DFT results

Calculations on cubic WO3 (+1% biaxial strain in the (001) plane) with PBE yield a strain-induced change in total energy of 5.472 meV per atom and a ⟨σ_∥⟩ (tension positive) of 6.190 GPa.

With PET-OMat-S (machine-learned potential), we obtain for MgCd3Zn2S6 in P3m1, No. 156 (-1.5% uniaxial strain along [1-100]) a strain-induced change in total energy of 0.927 meV per atom and a uniaxial stress (tension positive) of -0.840 GPa.

With MACE-MPA-0 (machine-learned potential), we obtain for Mn2CoO3 in Immm, No. 71 (-2.4% biaxial strain in the (001) plane) a strain-induced change in total energy of 10.70 meV per atom and a ⟨σ_∥⟩ (tension positive) of -6.411 GPa.

With MACE-MPA-0 (machine-learned potential), we obtain for LaRh3B in Pm-3m, No. 221 (+2.25% uniaxial strain along [001], other dimensions held) a strain-induced change in total energy of 5.820 meV per atom and a uniaxial stress (tension positive) of 5.121 GPa.

Calculations on Li2Sn2C3 in R3m, No. 160 (+1.6% biaxial strain in the (0001) plane, other dimensions held) with PET-OMAD-S (machine-learned potential) yield a strain-induced change in total energy of 4.937 meV per atom and a ⟨σ_∥⟩ (tension positive) of 3.450 GPa.

Calculations on InGa3As2Sb2 in Cmm2, No. 35 (+1% biaxial strain in the (001) plane) with PBE yield a strain-induced change in total energy of 1.201 meV per atom and a ⟨σ_∥⟩ (tension positive) of 0.693 GPa.

Calculations on Sr2TiMnO6 in P4/mmm (+1.6% biaxial strain in the (001) plane) with SevenNet-l3i5 (machine-learned potential) (remark: not the ground state) yield a strain-induced change in total energy of 4.795 meV per atom and a ⟨σ_∥⟩ (tension positive) of 3.975 GPa.

With PET-OMat-S (machine-learned potential), we obtain for Sc4InN5 in C2/m, No. 12 (+2% uniaxial strain along [100], other dimensions held) a strain-induced change in total energy of 5.392 meV per atom and a uniaxial stress (tension positive) of 7.244 GPa.

With PBEsol, we obtain for Mg4SnGeSi2O12 in P1, No. 1 (+2% biaxial strain in the (100) plane, other dimensions held) a strain-induced change in total energy of 5.416 meV per atom and a ⟨σ_∥⟩ (tension positive) of 3.801 GPa.

Calculations on WMoS3Se in P3m1, No. 156 (+4.5% shear strain between [1-100] and [11-20]) with GFN1-xTB (tight binding) yield a strain-induced change in total energy of 7.635 meV per atom and a shear stress τ of 3.059 GPa.

With rigid-ion Morse (force field), we obtain for ZrTi3O8 in P2/m (-1% biaxial strain in the (010) plane) a strain-induced change in total energy of 3.063 meV per atom and a ⟨σ_∥⟩ (tension positive) of -4.509 GPa.

With PBEsol, we obtain for thenardite (Na2SO4) in Fddd (+4.5% biaxial strain in the (001) plane) a strain-induced change in total energy of 10.70 meV per atom and a ⟨σ_∥⟩ (tension positive) of 2.734 GPa.

Calculations on GaAlPSb in R3m, No. 160 (+1.5% biaxial strain in the (10-10) plane) with PBEsol yield a strain-induced change in total energy of 4.531 meV per atom and a ⟨σ_∥⟩ (tension positive) of 1.958 GPa.

Calculations on lacunar spinel Mo4AlS8 in F-43m, No. 216 (-1.5% biaxial strain in the (001) plane) with PBEsol yield a strain-induced change in total energy of 4.677 meV per atom and a ⟨σ_∥⟩ (tension positive) of -2.717 GPa.

Calculations on Cu5Zn in P-3m1 (+2.4% biaxial strain in the (11-20) plane, other dimensions held) with PBEsol (remark: doubtful) yield a strain-induced change in total energy of 12.59 meV per atom.

With SevenNet-0 (machine-learned potential), we obtain for Ni3GeSi2 in Pm, No. 6 (-2% uniaxial strain along [001]) a strain-induced change in total energy of 0.444 meV per atom and a uniaxial stress (tension positive) of -0.485 GPa.

Calculations on a two-dimensional crystal of MoSe2 (+2.4% uniaxial strain in its plane, at right angles to a shortest lattice vector) with LDA yield a strain-induced change in total energy of 6.100 meV per atom and a uniaxial membrane stress (negative in compression) of 2.602 N/m.

Calculations on TiO2 in Fd-3m, No. 227 (+2.4% biaxial strain in the (001) plane) with PBEsol yield a strain-induced change in total energy of 5.202 meV per atom and a ⟨σ_∥⟩ (tension positive) of 1.506 GPa.

With rigid-ion Morse (force field), we obtain for BaSrTi2O6 in Pm, No. 6 (+2.4% biaxial strain in the (001) plane) (remark: doubtful) a strain-induced change in total energy of 9.665 meV per atom and a ⟨σ_∥⟩ (tension positive) of 4.984 GPa.

Calculations on Cr3Si-type Nb3Al (+1% biaxial strain in the (110) plane, other dimensions held) with PBEsol (remark: doubtful) yield a strain-induced change in total energy of 1.606 meV per atom.

With PBEsol, we obtain for a two-dimensional crystal of Sb2Se2Te (+1.5% biaxial strain in its plane) a strain-induced change in total energy of 3.481 meV per atom and an average in-plane stress σ_2D (+ tensile, − compressive) of 1.290 N/m.

Calculations on Cs2SiF6 in Fm-3m, No. 225 (-2% uniaxial strain along [111]) with PET-MAD-S 1.6 (machine-learned potential) yield a strain-induced change in total energy of 0.510 meV per atom and a uniaxial stress (tension positive) of -0.458 GPa.

Calculations on KLaTi2O6 in Amm2, No. 38 (+1% biaxial strain in the (001) plane) with PBEsol yield a strain-induced change in total energy of 2.560 meV per atom and a ⟨σ_∥⟩ (tension positive) of 3.684 GPa.

With MACE-MPA-0 (machine-learned potential), we obtain for BaPbZr2O6 in I4mm (+1% uniaxial strain along [100], other dimensions held) a strain-induced change in total energy of 1.108 meV per atom and a uniaxial stress (tension positive) of 2.301 GPa.

Calculations on Cd2AsCl in R3m, No. 160 (+2.4% biaxial strain in the (0001) plane) with WC yield a strain-induced change in total energy of 9.682 meV per atom and a ⟨σ_∥⟩ (tension positive) of 2.266 GPa.

With GFN1-xTB (tight binding), we obtain for wurtzite SiGe (+3.6% biaxial strain in the (0001) plane) a strain-induced change in total energy of 27.73 meV per atom and a ⟨σ_∥⟩ (tension positive) of 4.908 GPa.

Calculations on ZnHgSeTe in Pmm2, No. 25 (+4.5% biaxial strain in the (001) plane, other dimensions held) with PBE yield a strain-induced change in total energy of 31.14 meV per atom and a ⟨σ_∥⟩ (tension positive) of 3.399 GPa.

Calculations on C14 ScFe2 in P63/mmc, No. 194 (-2% biaxial strain in the (10-10) plane) with PET-OMat-S (machine-learned potential) yield a strain-induced change in total energy of 7.141 meV per atom and a ⟨σ_∥⟩ (tension positive) of -4.277 GPa.

Calculations on Ga6Al2P7As in P3m1, No. 156 (+2.25% biaxial strain in the (0001) plane) with GFN1-xTB (tight binding) yield a strain-induced change in total energy of 10.29 meV per atom and a ⟨σ_∥⟩ (tension positive) of 3.143 GPa.

Calculations on PtLiSi in F-43m, No. 216 (+3% biaxial strain in the (001) plane, other dimensions held) with MACE-MPA-0 (machine-learned potential) yield a strain-induced change in total energy of 16.63 meV per atom and a ⟨σ_∥⟩ (tension positive) of 5.269 GPa.

Calculations on Ga2AlP3 in Cmc21 (+2.4% biaxial strain in the (100) plane, other dimensions held) with GFN1-xTB (tight binding) yield a strain-induced change in total energy of 12.57 meV per atom and a ⟨σ_∥⟩ (tension positive) of 3.601 GPa.

With SevenNet-l3i5 (machine-learned potential), we obtain for Ba2SrTi3O9 in Cmmm (-1.2% uniaxial strain along [100]) a strain-induced change in total energy of 1.481 meV per atom and a uniaxial stress (tension positive) of -3.094 GPa.